Simulation summary

formula; symmetry; case; theory; remark; result
α-quartz SiO2; P3221, trigonal; Au substitutional on Si, charge 0, spin 1/2, about C1 symmetry, nucleus: Au with 4 O at 1.88 to 1.92 Å, part of the defect, 1.88 Å from the atom with the most spin; DD-PBE0 on HSE06 geometries; "transition-metal guests' couplings missed their lab check; the orbital term is left out, and may be large"; "A_iso(¹⁹⁷Au) -98.6 MHz; ¹⁹⁷Au anisotropic hyperfine coupling b (A_∥ = a + 2b) -15.4 MHz"
F-43m GaAs host with magnesium incorporated at 3.12% of the gallium lattice positions (6.9×10²⁰ cm⁻³); -; periodically doped with neutral impurities, r2SCAN cell parameters from before doping, excluding SOC; DFT-r2SCAN; not checked against measurements; "L-valley offset from the conduction band edge in the undoped material 0.409 eV; doping-induced change in the conduction valley offset E_L − E_c 0.003 eV"
gaseous AsH2(SMe); -; -; PBE0-D3(BJ); -; "coordination bond length As-H, central atom to ligand 1.525 Å; coordination bond length As-S, central atom to ligand 2.226 Å; intrinsic atomic orbital charge on the central As 0.19 e; atoms-in-molecules (AIM) charge of the central As atom 0.83 e"
outward diffusion of O at the Si-terminated NiSi2(111) surface; -; 2.0 O atoms/nm², from its most stable site 2.58 to 5.16 Å deep to that up to 2.58 Å deep; r²SCAN+rVV10 + harmonic transition-state theory on rescaled rev-vdW-DF2 geometries and vibrations; "not checked against measurements; a whole plane shifted sideways, so it may depend on the slab's size"; "common logarithm of the first-order rate constant (s⁻¹) at 200 °C 3.4; common logarithm of the first-order rate constant (s⁻¹) at 300 °C 5.1; common logarithm of the first-order rate constant (s⁻¹) at 400 °C 6.2"
first transition state in the aqueous cleavage of the Si-O bond of Si(OH)-O at a corner of the cube Si8O12, whose other corners bear H (a cluster model of SiO2) by HF with H3O⁺; -; "3 further explicit waters, etchant at 1 mol/L, its parts already together, associative path; at this point: Si-F forms and H transfer"; ωB97M-V/SMD//B3LYP-D4; -; "bond order (Wiberg) of the Si–O linkage to the departing fragment 0.65; IAO charge on the central Si atom 1.94 e; intrinsic atomic orbital (IAO) charge of the departing oxygen -1.02 e; Si-F Wiberg bond order (forming bond) 0.20"
CH3NC(CH3)NCH(ads) on Co(0001); -; -; optB88-vdW//rev-vdW-DF2; the same calculation in rev-vdW-DF2 missed its lab check; formation energy referenced to gas-phase CH4, NH3 and H2 3.88 eV
gas-phase dissociation TaF5(NCMe)⁺ (rearranged) → TaF4(NCMe) + F⁺; -; NCMe: acetonitrile; ωB97M-V//ωB97X-D3(BJ); not checked against measurements; E_diss at 0 K 11.76 eV
gas-phase reaction AlF → Al + F; -; -; optB88-vdW//PBE0-D3(BJ); not checked against measurements; enthalpy of reaction at 298 K 686.1 kJ/mol
Al substituting for Si at the coincidence interface of Si-terminated CoSi2(111) with Ti(0001); -; most stable site, one solute atom per 0.86 nm², matched at 7:12 surface cells, rotated by 10.9°, Ti strained by -2.2% and -2.2%; DFT-r2SCAN; "an idealized interface, with no sites tried inside the Ti; the partner has distorted; the host has moments that may be an artifact; the interface was relaxed in a higher electronic state"; "nearest Co neighbour distance from the Al solute 2.34 Å; nearest Si neighbour distance from the Al solute 2.54 Å; Q_Bader(Al solute) 2.23 e; Voronoi volume of the Al solute 13.7 Å³"
CH2N(ads) → HCN(ads) + H(ads) on NiAl(110) with mixed Al/Ni termination; -; -; rev-vdW-DF2; this method missed its lab check; activation barrier relative to the adsorbed reactant 1.26 eV
Pca2₁ ZrO2 with 12.5% Sc on cation sites, compensated by vacancies on 3.12% of O sites; -; zero stress, one Zr28Sc4O62 special quasirandom structure (SQS); DFT-r2SCAN; "not checked against measurements; the polar phase is strongly distorted"; calculated bandgap (counting any defect levels) 4.1 eV
amorphous InGaZnO4; -; "O atom (bonded to 2 Ga and 1 Zn; 3.03 Å from the defect) at an O vacancy (charge 0; the missing O was bonded to 1 Ga and 2 Zn; nearest metals Zn at 1.6 Å, Ga at 1.7 Å, Zn at 1.8 Å, Zn at 2.7 Å and Zn at 3.3 Å)"; HSE06 on r²SCAN geometries; "such values missed their lab check; a learned potential made the glass"; ¹⁷O NMR quadrupolar coupling parameter C_Q 4.91 MHz
substrate-free Hf0.5Zr0.5O2 film with a thickness of 8 cation layers, cut parallel to the (011) plane of the polar Pca21 crystal; -; polarization along the c axis, alternating Hf/Zr layers, coverage of 1 HCl per 37 Å² on each surface; r²SCAN+rVV10; "not checked against measurements; it may have no barrier to the lower form; only metastable"; "mean distance from OH to its 2 neighboring cations at the surface with negative polarization charge 2.19 Å; average Bader charge of OH coordinated to 2 cations on the negatively polarized surface -0.69 e"
V_O defect in amorphous Ga-Zn oxide, Ga/Zn = 1/5; -; -; DD-PBE0; "a learned potential made the glass; may be too deep; leaves out levels buried in the valence band"; standard deviation among sites of the filled Kohn-Sham defect level, charge state 0 0.40 eV
substitutional nitrogen at the O site in the 180° polarization domain wall lying on (100) in Pca2_1 HfO2; -; with the tetragonal pattern reversed and the polar layers in register, charge -1, defect at (0.25, 0.75, 0.25) of the non-polar parent's cell, 3-fold O site, one defect per 51 Å² of wall, wall moving with oxygen crossing the cation plane; LDA on r²SCAN+rVV10 geometries; not checked against measurements; domain-wall motion barrier without the defect, for the same wall area 0.124 eV
amorphous In2O3; -; "In atom (bonded to 6 O; 3.94 Å from the defect) at an O vacancy (charge 0; the missing O was bonded to 4 In; nearest metals In at 1.8 Å, In at 2.0 Å, In at 2.6 Å, In at 3.0 Å and In at 3.7 Å)"; LAK on r²SCAN geometries; "such values missed their lab check, which had only other elements; a learned potential made the glass; it may ionize in a larger cell"; quadrupole coupling constant C_Q of ¹¹⁵In -172 MHz
CH2CHCCH/NiSi(010) (Ni/Si-terminated, axis convention b < a < c); -; -; rev-vdW-DF2; -; "closest C(ads)–Si(surf) contact 1.86 Å; closest C(ads)–Ni(surf) contact 2.12 Å; intra-adsorbate C–H bond length 1.10 Å; longest C-C bond length in the adsorbate 1.50 Å"
gas-phase negative ion formation via e⁻ + SOF → SO + F⁻; -; -; ωB97M-V//ωB97X-D3(BJ); not checked against measurements; thermochemical threshold at 0 K 0.38 eV
Be(11-20) surface; P63/mmc, hexagonal; Be site 2.13 Å under the highest surface atom, stepped slab, 15.8 Å thick, 3.57 × 7.84 Å² cell; DFT-r2SCAN; -; nearest-neighbor Be-Be distance 2.132 Å
bare Ta(110); -; ordered monolayer of the thiol C6H6S (R-SH → RS* + ½ H2, R = phenyl), 5.21 molecules per nm², 2 per cell; rev-vdW-DF2; "this kind of calculation missed its lab check; such tilts were far too large"; average chain tilt angle with respect to the surface normal 12.5 deg
perovskite-phase SrTiO3; -; (110) film at -2% biaxial strain, space group Imma, pseudocubic axes a ≤ b; DFT (LDA); "not checked against measurements; functionals disagree on whether it's polar; omits the quantum motion that keeps real SrTiO3 non-polar"; P_ionic from formal oxidation states 0.0 μC cm⁻²
hydroxylated monoclinic ZrO2(-111) surface (4.5 bridging OH/nm²); -; "surface Zr atom (bonded to 6 O, and to O of the adsorbate; 1.7 Å below the adsorbate-free surface's top heavy atom; one of 2 alike) beside the adsorbed product of the step OH* + CF3COOH → O2CCF3* + H2O, coverage = 0.75/nm2"; r²SCAN+rVV10; the product may have lower forms; "Zr-O bond length (min) 2.07 Å; largest bond length d(Zr–O) 2.23 Å; surface–adsorbate Zr–O bond length 2.27 Å"
single gas-phase pair of neutral Al and Ir atoms; -; zero of energy at infinitely separated atoms, lowest electronic state obtained; scalar-relativistic MP2; not checked against measurements; "interatomic potential energy U(r) at r = 0.6 Å 797.9 eV; interatomic potential energy U(r) at r = 0.7 Å 471.1 eV; interatomic potential energy U(r) at r = 0.8 Å 290.0 eV"
gaseous SbO; -; name: antimony monoxide; ωB97M-V without VV10//ωB97X-D3(BJ); not checked against measurements; average static electronic dipole polarizability 6.39 Å³